{"formula": "bare (110) face of NiAl", "case": "N atom (bonded to 2 C and Si, and to Al of the surface) of intact adsorbed SiH3(NEt2), surface coverage 1.08 nm⁻²", "xc": "PBEsol ΔSCF on r2SCAN+rVV10 geometries", "remark": "its lab check passed, but had no case like this", "core-level N 1s binding energy (from the Fermi level, calibrated to one measured line) [eV]": 399.20}
{"formula": "slab model of the monoclinic Hf0.5Zr0.5O2 (011) surface (P21/c, free-standing, 8 cation layers)", "case": "alternating Hf and Zr planes, +1.5% biaxial strain, clean surfaces", "xc": "PBEsol on r2SCAN+rVV10 geometries", "remark": "not checked against measurements", "surface energy (mean of both faces, relative to the equally strained crystal) [J/m²]": 1.50, "energy relative to the bulk monoclinic (P21/c) phase without strain [meV per cation]": 467.9, "energy of the equally strained crystal that it was cut from relative to the bulk monoclinic (P21/c) phase without strain [meV per cation]": 15.0, "magnitude of the difference between its faces' vacuum levels [eV]": 0.04}
{"formula": "the gas-phase dissociation TiF3(NMe2)⁺ → TiF2(NMe2)⁺ + F", "xc": "ωB97M-V//ωB97X-D3(BJ)", "remark": "not checked against measurements", "dissociation energy at 0 K [eV]": 4.52}
{"formula": "pseudomorphic Cu film on Pd(111)", "case": "3 atomic layers thick", "xc": "r2SCAN+rVV10", "remark": "the slab's magnetism may be an artefact", "work function [eV]": 4.55, "shortest distance from the first layer to substrate Pd [Å]": 2.59, "Bader charge per atom of the first layer [e]": 0.12, "magnitude of the top layer's Hirshfeld spin moment per atom [μB]": 0.01, "top layer's d-band centre relative to the Fermi level [eV]": -2.35}